{"compound": "Ni5Pd2Fe", "space_group": "Pbam, #55", "system": "neutral iron vacancy, 32-atom supercell, elemental reference states", "method": "DFT (r2SCAN)", "formation energy [eV]": 1.8}
{"compound": "SrAuBi2", "space_group": "P4/nmm", "system": "(100) surface, 7.1 Å film", "method": "hybrid DFT (HSE06)", "computed band gap [eV]": 0.0}
{"compound": "BiYO2I2", "space_group": "P4mm, #99", "method": "HSEsol", "computed direct band gap [eV]": 3.075, "direction-averaged hole mass mh (harmonic mean) [m₀]": 0.608}
{"compound": "Au2La3Si4", "space_group": "C2/m, #12", "method": "DFT (PBEsol)", "lowest optical phonon frequency at Γ (imaginary shown as negative) [cm-1]": 59.69}
{"compound": "D019 InTi3", "system": "titanium-site tungsten, site fraction 1/18", "method": "DFT (PBEsol)", "DOS near EF (about ±0.4 eV) [states/eV per atom]": 1.207}
{"compound": "MnIn2TeO8", "space_group": "Cmmm, #65", "method": "hybrid DFT (HSE06)", "lattice constant a [Å]": 6.551, "lattice constant b [Å]": 6.924, "unit-cell edge length c [Å]": 6.164}
{"compound": "Ba2Sr6Ca", "space_group": "C2/m", "system": "(110) surface, 10.8 Å film", "method": "r2SCAN+SOC", "remark": "doubtful: it includes the strain energy of another functional's geometry", "surface energy γ [J m⁻²]": 0.4}
{"compound": "Al3NiMn2", "space_group": "P4/mmm, #123", "system": "(110) surface plane, d_slab = 5.9 Å", "method": "DFT (r2SCAN)", "DOS near EF (about ±0.2 eV) [states/eV per atom]": 0.550, "largest local spin magnetic moment μ_spin [μB]": 3.882}
{"compound": "TaHf2Ge2", "space_group": "P4/mbm, #127", "system": "(101) surface plane, d_slab = 9.8 Å", "method": "DFT (PBEsol)", "surface energy γ [J m⁻²]": 2.4}
{"compound": "CrCs4Se2S2", "space_group": "C2, #5", "method": "vdW-DF2", "total magnetic moment per atom [μB/atom]": 0.2}
{"compound": "Mg2Cd5STe6", "space_group": "Cm", "system": "neutral Te vacancy (site 1 of 6), 28-atom cell", "method": "evGW0@r2SCAN", "computed widest gap in the density of states around EF [eV]": 2.096, "computed HOMO-LUMO gap [eV]": 2.096}
{"compound": "AgSrBa2", "space_group": "Pnma, #62", "system": "(010) surface plane, d_slab = 5.5 Å", "method": "DFT (PBEsol)", "workfunction [eV]": 2.3}